hexagonal FeGe, uniaxial [1-100] strain of -1.2% / rev-vdW-DF2 / density of electronic states g(E) within roughly 0.2 eV on either side of the Fermi level 0.829 states/eV per atom / spin polarisation of the electronic states near the Fermi level -47.77 % / largest local magnetic moment (spin contribution) 1.505 Bohr magnetons; vs measured: unstrained FeGe (hexagonal, P6/mmm): ordered moment 1.67 μB (for Fe, 4.2 K)
Sc2ZnAl in P4/mmm / AM05 / density of electronic states g(E) within roughly 0.2 eV on either side of the Fermi level 0.639 states/eV per atom / average electron speed at the Fermi level 3.452 10⁵ m/s
AuGeAs2 in C2/m / optB88-vdW / density of electronic states g(E) within roughly 0.2 eV on either side of the Fermi level 0.361 states/eV per atom / average electron speed at the Fermi level 8.560 10⁵ m/s
CoNb3 in Fm-3m, No. 225 / mBEEF / density of electronic states g(E) within roughly 0.2 eV on either side of the Fermi level 0.745 states/eV per atom / average electron speed at the Fermi level 3.062 10⁵ m/s
BaLaNi2P2 in P-3m1, No. 164, in the BaLaNi2As2 lattice / DFT (PBEsol) / density of electronic states g(E) within roughly 0.2 eV on either side of the Fermi level 0.484 states/eV per atom
B2GeMo4Sn in P-6m2, No. 187 / r2SCAN-L / density of electronic states g(E) within roughly 0.2 eV on either side of the Fermi level 0.517 states/eV per atom
AsAuLa in I41md, No. 109 / HISS / density of electronic states g(E) within roughly 0.2 eV on either side of the Fermi level 0.383 states/eV per atom
Hg2Pt3 in P-3m1, No. 164 / MS0 / density of electronic states g(E) within roughly 0.2 eV on either side of the Fermi level 0.659 states/eV per atom
HgSn2ZnTe4 in C2/m / DFT-LDA / density of electronic states g(E) within roughly 0.2 eV on either side of the Fermi level 0.399 states/eV per atom
Al2CNSc6 in Fm-3m, No. 225, under uniaxial strain of +2.4% in the [111] direction, other dimensions fixed / hybrid DFT (HSE06) / density of electronic states g(E) within roughly 0.2 eV on either side of the Fermi level 0.268 states/eV per atom
La2MgY in P4mm, No. 99 / OFR2 / density of electronic states g(E) within roughly 0.2 eV on either side of the Fermi level 1.295 states/eV per atom / average electron speed at the Fermi level 2.800 10⁵ m/s
Hf2N4TiZr in Pmm2, No. 25 / optB88-vdW / density of electronic states g(E) within roughly 0.2 eV on either side of the Fermi level 0.350 states/eV per atom
ThCr2Si2-type As2Rh2Sr / OFR2 / density of electronic states g(E) within roughly 0.2 eV on either side of the Fermi level 0.623 states/eV per atom
GaNSr in P4/nmm, No. 129 / mBEEF / density of electronic states g(E) within roughly 0.2 eV on either side of the Fermi level 0.167 states/eV per atom
Al3Ru2 in I4/mmm, No. 139, strained +3.38% in shear between [100] and [001] / hybrid DFT (HSE06) / density of electronic states g(E) within roughly 0.2 eV on either side of the Fermi level 0.183 states/eV per atom / energy difference ΔE with respect to the unstrained lattice 5.525 meV atom⁻¹ / τ 4.045 GPa
AlGa2Mo3Sb3 in Fmm2, No. 42 / HISS / density of electronic states g(E) within roughly 0.2 eV on either side of the Fermi level 0.040 states/eV per atom
K2NiF4-type CrO4Sr2 / DFT-LDA / density of electronic states g(E) within roughly 0.2 eV on either side of the Fermi level 0.373 states/eV per atom / spin polarisation of the electronic states near the Fermi level 87.34 % / largest local magnetic moment (spin contribution) 1.563 Bohr magnetons
AlCa2Zn3 in Cm, No. 8 / SG4 / density of electronic states g(E) within roughly 0.2 eV on either side of the Fermi level 0.462 states/eV per atom
CuRh2V in Ama2, No. 40 / vdW-DF-cx / density of electronic states g(E) within roughly 0.2 eV on either side of the Fermi level 0.538 states/eV per atom
CsAuAlF6 in C2 / r2SCAN+rVV10 / density of electronic states g(E) within roughly 0.2 eV on either side of the Fermi level 0.609 states/eV per atom
Pb3Si2Sn5 in Cm, No. 8, in the Sn5Ge3Si2 lattice / r2SCAN+SOC / density of electronic states g(E) within roughly 0.2 eV on either side of the Fermi level 0.068 states/eV per atom
Mo3RhAl4 in Cmmm / SCAN / density of electronic states g(E) within roughly 0.2 eV on either side of the Fermi level 0.545 states/eV per atom
MnCo2AuN in P4/mmm, on the lattice of MnCo2CuN / DFT (r2SCAN) / density of electronic states g(E) within roughly 0.2 eV on either side of the Fermi level 0.485 states/eV per atom / spin polarisation of the electronic states near the Fermi level -53.21 % / largest local magnetic moment (spin contribution) 3.239 Bohr magnetons
CuMg3Ni2 in P-3m1, No. 164 / SCAN / density of electronic states g(E) within roughly 0.2 eV on either side of the Fermi level 0.476 states/eV per atom